DFT results

| Formula | Space group | Theory | Remark | Harmonic average of the effective mass of holes over crystal directions [m_e] |
|---|---|---|---|---|
| AgAlZrTe$_4$ | I$\bar{4}$ | r²SCAN | doubtful | 1.029 |